Computed values

r²SCAN+DMFT at 600 K with a fixed double counting, paramagnetic run on C14 Co2Mg (space group P6_3/mmc) finished: band gap of the paramagnetic state from DMFT = 0.0 eV, largest equal-time local moment along one axis in DMFT = 1.44 Bohr magnetons, largest PM-state long-lived site magnetic moment along one axis calculated with DMFT = 0.42 Bohr magnetons
HSE06 run on SbAsSe3 (space group P21/c) finished: theoretical minimum direct band gap = 1.90 eV
diffusion Monte Carlo on cohesion (with LDA's fixed nodes, against r²SCAN+rVV10) run on Sb4Te3Se3 (space group Cm) finished: DMC correction to the cohesive energy = -0.10 eV/atom
r²SCAN run on CaRuO4 (space group P-1) finished: maximum local moment m_max = 0.80 Bohr magnetons, magnetic polarization J = 0.00 T, lowest energy among non-FM spin configurations, referenced to FM = -17 meV per magnetic atom
r²SCAN run on LaRh2B2C (space group I4/mmm), (114) surface finished: work function Φ = 3.44 eV
r²SCAN run on Ni3La2P4 (space group P-4m2) finished: bulk modulus B = 125 GPa
r²SCAN+rVV10 run on Zr3Li5Se8 (space group R-3m) finished: net magnetic moment μ = 0.00 μB per atom
r²SCAN run on Th6Mn23-type Fe23Lu6 finished: maximum local moment m_max = 2.84 Bohr magnetons, magnetic polarization J = 1.49 T, abs(P(E_F)) = 9 %, lowest energy among non-FM spin configurations, referenced to FM = 58 meV per magnetic atom
r²SCAN+rVV10 run on Bi2Sr2Te5 (space group P-3m1) finished: bulk modulus B = 32 GPa
r²SCAN run on Ti6TlSb (space group Pm-3) finished: net magnetic moment μ = 0.00 μB per atom
r²SCAN run on Ti2TaSi2 (space group P4/mbm) finished: volume = 15.2 Å^3/atom
r²SCAN+DMFT at 600 K run on SnMnF6 (space group R-3) finished: minimum of the magnetic-ion character at the VBM and at the CBM (DMFT, 0 if gapless or if the gap is set by a wide band) = 1 %
r²SCAN run on Ti3CN2 (space group P-3m1) finished: volume = 9.7 Å^3/atom
r²SCAN run on Al5Sb3Te3 (space group Pmm2) finished: bulk modulus B = 39 GPa
r²SCAN run on petedunnite (ZnCaSi2O6) finished: theoretical band gap E_g = 4.98 eV
r²SCAN run on Ni, (331) slab finished: E_surf = 2.45 J/m²; vs experimental value: Ni (Fm-3m): mean surface energy = 2.28 J/m² (solid-vapor surface)
r²SCAN run on AlFe8Nb3 (space group P3m1) finished: theoretical band gap E_g = 0.00 eV
r²SCAN run on BaS2C2N2 (space group C2/c) finished: ΔH_f = -0.59 eV/atom
r²SCAN run on BaSrMo2O6 (space group Fm-3m), (211) surface finished: work function Φ = 3.45 eV
r²SCAN+U run on MgFeO(BO3) (space group Pnma) finished: volume = 9.7 Å^3/atom
r²SCAN+U run on Mo2LiO4 (space group Imma) finished: shear modulus G = 45 GPa, Young's modulus E = 115 GPa
DD-RSH-CAM with spin-orbit coupling run on brownmillerite In2Sr2O5 finished: theoretical band gap E_g = 3.55 eV
r²SCAN run on V2Ti2AlN3 (space group P6_3/mmc) finished: volume = 10.8 Å^3/atom
r²SCAN+rVV10 run on PdHgSeO6 (space group P-31c) finished: net magnetic moment μ = 0.00 μB per atom
the RPA on formation and cohesion (on r²SCAN's orbitals) run on AlCuSc (space group Amm2) finished: cohesive energy in the random-phase approximation = 3.89 eV/atom, formation energy in the random phase approximation = -0.416 eV/atom
r²SCAN run on InSiS3 (space group P1) (remark: the crystal is unstable) finished: reaction energy for loss of solid sulfur = 1.07 eV per S atom
derived from G0W0 from HSE06 run on BiCa2F (space group P2_1/c) finished: G0W0 correction to the HSE06 band gap = 0.39 eV
r²SCAN run on Co5BaAs3 (space group Cmcm) finished: ΔH_f = -0.30 eV/atom
r²SCAN run on ε-TiH2 (space group I4/mmm) finished: theoretical band gap E_g = 0.00 eV; vs experimental value: TiH2 (phase not stated): band gap = 0 eV (a metal, no gap)
r²SCAN+rVV10 run on PdNa2Se2 (space group Cmc2_1), (010) slab finished: E_surf = 0.62 J/m²
PBEsol run on La2Rh6B (space group Fm-3m) finished: ΔH_f = -0.57 eV/atom
r²SCAN run on Ruddlesden-Popper CoSr2O4 (remark: the magnetic order is undecided) finished: maximum local moment m_max = 1.69 Bohr magnetons, magnetic polarization J = 0.26 T, abs(P(E_F)) = 66 %, lowest energy among non-FM spin configurations, referenced to FM = 0.0 meV per magnetic atom